First-principles data

Formula & Space group & Case & Functional & Result \\
\hline
In1 Pt2 Sr2 & C2/c & - & DFT (r2SCAN) & ΔEf -0.93 eV per atom \\
Ho1 N4 Y3 & Pm-3m & - & r²SCAN with the gap of HSE06, with independent particles & extinction coefficient k of the film at 248 nm 0.81; thin-film refractive index (n) at λ = 248 nm 2.31 \\
As1 Cd1 Ge1 P1 Sn1 & P1 & - & hybrid DFT (HSE06) & calculated Eg^dir 0.86 eV \\
Ga2GeO5 & P21/c & (110) surface & r²SCAN+rVV10 & E_surf 0.81 J/m2 \\